[r²SCAN] Sc at the Σ11 (113)[1-10] symmetric tilt grain boundary in fcc Cu, one solute atom per 0.85 nm² (remark: this method missed its lab check): segregation energy at the most stable site, relative to a substitutional site in bulk Cu (negative = favorable segregation) = -0.36 eV
[optB88-vdW//rev-vdW-DF2] reaction Ta(N(CH3)2)* + H* → Ta* + HN(CH3)2* on Al-terminated Al3Ta(110) (remark: this method puts whole depositions too far uphill): reaction energy for separately adsorbed reactants and products = 0.43 eV